DFT results

1. the fcc Ir(111) / 7 atomic planes of hcp Ti(0001) / fcc Ir(111) junction, listed from the bottom up, matched at 16:13:16 surface cells, strained by up to 1.8%, each crystal's close-packed rows turned from the last one's by 14° then 14°, the two leads twinned: DFT (r2SCAN) (remark: an idealized interface) interlayer spacing (between the Ti and the upper Ir) 2.17 Å, shortest Ti-Ir distance (between the Ti and the upper Ir) 2.38 Å